A (1 0 0)-oriented surface of tetragonal SSe2Te2Zn5 [I-4m2] (8.2 Å thin film) was studied in PET-OMAD-S (machine-learned potential), where its surface formation energy equals 0.34 J m⁻².
The (311) surface of PtCu3 [Pm-3m] (5.5 Å film) was studied in r2SCAN, where its surface formation energy equals 1.93 J m⁻².
Within TM, a (0 1 0)-oriented surface of monoclinic AlInN3Sc [C2/c] (4.7 Å thin film) (remark: doubtful: it includes the strain energy of another functional's geometry) is found to have a surface formation energy of 2.47 J m⁻².
Within HSE06, a (1 0 0)-oriented surface of tetragonal CaGaZn3 [I4mm] (8.3 Å thin film) (remark: doubtful: it includes the strain energy of another functional's geometry) is found to have a surface formation energy of 0.93 J m⁻².
A (0 0 1)-oriented surface of tetragonal Co4Ge6Hf [I-42m] (12.8 Å thin film) was studied in HSE06 (remark: doubtful: it includes the strain energy of another functional's geometry), where its surface formation energy equals 1.43 J m⁻².
A (1 1 0)-oriented surface of tetragonal Cr3VW2 [P4/mmm] (4.2 Å thin film) was studied in MACE-MPA-0 (machine-learned potential), where its surface formation energy equals 2.72 J m⁻².
A (1 0 0)-oriented surface of monoclinic C3Mg2 [C2/m] (18.6 Å thin film) was studied in LDA (remark: doubtful: it includes the strain energy of another functional's geometry), where its surface formation energy equals 1.98 J m⁻².
The (100) surface of Pb7S3Se4 [C2/m] (8.6 Å film) was studied in TM (remark: doubtful: it includes the strain energy of another functional's geometry), where its surface formation energy equals 0.50 J m⁻².
Within HSE12s, a (1 1 0)-oriented surface of cubic LaO6OsRb2 [Fm-3m] (12.1 Å thin film) (remark: doubtful: it includes the strain energy of another functional's geometry) is found to have a surface formation energy of 0.70 J m⁻².
A (0 0 1)-oriented surface of rock-salt GdP (11.3 Å thin film) was studied in LDA (VWN) (remark: doubtful: it includes the strain energy of another functional's geometry), where its surface formation energy equals 0.94 J m⁻².
The (101) surface of Ta3IrRh2 [P4/mmm] (5.5 Å film) was studied in PBEsol, where its surface formation energy equals 3.01 J m⁻².
Within PBEsol, a (1 1 0)-oriented surface of tetragonal HgO2Zn [I-42d] (5.3 Å thin film) is found to have a surface formation energy of 0.51 J m⁻².
Within PBEsol, a (1 0 0)-oriented surface of orthorhombic Pb3SeSn2Te4 [Imm2] (6.7 Å thin film) is found to have a surface formation energy of 0.50 J m⁻².
Within N12, a (1 1 0)-oriented surface of tetragonal Bi4Sc5Te [I4/m] (13.2 Å thin film) (remark: doubtful: it includes the strain energy of another functional's geometry) is found to have a surface formation energy of 0.72 J m⁻².
The (110) surface of CoPtZn2 [Fm-3m] (4.2 Å film) was studied in HSE03 (remark: doubtful: it includes the strain energy of another functional's geometry), where its surface formation energy equals 0.52 J m⁻².
Within HSE06, a (0 0 1)-oriented surface of tetragonal Au3V [P4/nmm] (13.3 Å thin film) (remark: doubtful: it includes the strain energy of another functional's geometry) is found to have a surface formation energy of 1.06 J m⁻².